Computed values

transition-state theory on PBEsol with r2SCAN+rVV10's prefactor gives a single Cu self-adatom on Cu(110) under 1.5% biaxial tension (remark: not checked against measurements; the prefactor is assumed, and may be tenfold off) a surface exchange rate per path for the adatom at 25 °C of 270000 s⁻¹, a surface exchange rate per path for the adatom at 100 °C of 6.8e+06 s⁻¹, a surface exchange rate per path for the adatom at 250 °C of 2.6e+08 s⁻¹ and a surface exchange rate per path for the adatom at 400 °C of 2e+09 s⁻¹.
transition-state theory on PBEsol with r2SCAN+rVV10's prefactor gives a single molybdenum adatom on molybdenum (110) with silicon on a quarter of the top-layer lattice sites (remark: not checked against measurements; the added element's arrangement is assumed; the prefactor is assumed, and may be tenfold off) a surface exchange rate per path for the adatom at 25 °C of 0.057 s⁻¹, a surface exchange rate per path for the adatom at 100 °C of 34 s⁻¹, a surface exchange rate per path for the adatom at 250 °C of 50000 s⁻¹ and a surface exchange rate per path for the adatom at 400 °C of 2.9e+06 s⁻¹.